{"formula": "α-cristobalite SiO2(101) with single silanols (one OH per surface Si) at 4.9 per nm²", "case": "reaction O-Ni(C5H5)* + N2H4 → O-Ni(NHNH2)* + CpH (co-reactant's ligand exchange; following O-H* + NiCp2 → O-Ni(C5H5)* + CpH; the grafted Ni is bonded to one O of the surface), 1.63 nm² supercell", "xc": "transition-state theory on ωB97M-V//r2SCAN+rVV10", "remark": "r2SCAN+rVV10 missed its lab check on barriers", "log10[k(400 °C)/s⁻¹], starting from the adsorbed state": -0.8}
{"formula": "NH2/NH-terminated β-Si3N4(0001) (6.0 and 6.0 nm⁻², respectively)", "case": "reaction N-ZrCl2(NH2)* + NH3 → N-ZrCl(NH2)2* + HCl (co-reactant's ligand exchange; following N-H* + ZrCl4 → N-ZrCl3* + HCl and then N-ZrCl3* + NH3 → N-ZrCl2(NH2)* + HCl; the grafted Zr is bonded to one N and three NH2 of the surface), cell area 1.50 nm²", "xc": "transition-state theory on rev-vdW-DF2//r2SCAN+rVV10", "remark": "r2SCAN+rVV10 missed its lab check on barriers; the products lie above the transition state", "base-10 log of the elementary-step rate constant, in s⁻¹, from the adsorbed initial state at 300 °C": 3.0, "base-10 log of the elementary-step rate constant, in s⁻¹, from the adsorbed initial state at 400 °C": 4.2}